Calculated properties

Formula & Space group & Case & Method & Remark & Result \\
\hline
CN$_{2}$Zr$_{3}$ & Immm, no. 71 & neutral missing carbon atom (v$_{C}$), at the C-rich extreme & r²SCAN & - & formation energy without structural relaxation 2.44 eV; change in total magnetic moment 0.0 μB \\
Sc4C & P-3m1 & (10-12) surface, ending in Sc over C and Sc and, on the other side, ending in Sc over Sc, Sc and Sc & r²SCAN & - & surface energy γ̄ (mean of top and bottom surfaces) 1.66 J m-2; average of the principal surface stresses (mean of both faces, tension positive) 0.9 N/m \\
(100) LaO$_{4}$Sb surface & P2$_{1}$/c, no. 14 & O-terminated, with La beneath, from the bulk band edges & HSE & - & EA 1.6 eV \\
CdHg$_{3}$S$_{4}$ & I$\bar{4}$2m, no. 121 & hydrogen at an interstitial site (H$_{i}$), in the growth environment that most promotes this defect & r2SCAN+rVV10 with HSE06 band edges & - & E$_{f}$(q = +1, E$_{F}$ = E$_{VBM}$) 0.11 eV; E$_{f}$(q = 0, E$_{F}$ = E$_{VBM}$) 0.93 eV \\
LiNbO3-type MgO$_{3}$Sn & - & aluminum-on-magnesium substitution (Al$_{Mg}$) & HSE & - & (+/0) donor level above the valence band 4.10 eV; (+/0) donor level below the conduction band 0.04 eV \\
Ga2Se3 & I41md & (101) surface, ending in half a plane of Ga over Se and, on the other side, ending in half a plane of Ga over 3 Se & r2SCAN+rVV10 & - & surface energy γ̄ (mean of top and bottom surfaces) 0.61 J m-2; average of the principal surface stresses (mean of both faces, tension positive) 0.4 N/m \\
monoclinic Ga$_{2}$O$_{3}$ & - & complex of a missing gallium atom and a calcium-on-gallium substitution (v$_{Ga}$–Ca$_{Ga}$) & r²SCAN & Ca_Ga–v_Ga(+3) can rearrange into a lower defect; the host may rearrange around Ca_Ga–v_Ga(+3); Ca_Ga–v_Ga can rearrange into a lower defect & metastable (3+/2+) triple donor level above the valence band -0.55 eV \\
Ta3Ni2Si & Fd-3m & (110) surface, ending in Ni over 2 Ta and, on the other side, ending in Ta2Ni2Si over Ni & r²SCAN & - & surface energy γ̄ (mean of top and bottom surfaces) 2.78 J m-2; average of the principal surface stresses (mean of both faces, tension positive) 2.5 N/m \\
BaIn$_{2}$O$_{4}$ & P2$_{1}$/m, no. 11 & hydrogen at an interstitial site (H$_{i}$), in the growth environment that most promotes this defect & r2SCAN with HSE06 band edges & - & formation energy ΔE$_{f}$ with the Fermi level at the center of the bandgap -0.03 eV \\
rock-salt MgO & - & complex of a missing oxygen atom and a titanium-on-magnesium substitution (v$_{O}$–Ti$_{Mg}$) & r²SCAN & Ti_Mg–v_O(+4) may not be converged & (4+/3+) transition level above the valence band 0.75 eV \\
(001) As$_{3}$Be$_{2}$PSn$_{2}$ surface & C2, no. 5 & terminated by a half layer of P, with Be beneath, from the bulk band edges & r²SCAN & - & E$_{vac}$ − E$_{VBM}$ 4.9 eV \\
(100) CN$_{2}$O$_{4}$Pr$_{2}$Si surface & P$\bar{1}$, no. 2 & N-terminated, with Pr beneath, from the bulk band edges & r²SCAN & 4f levels left out & EA 1.0 eV \\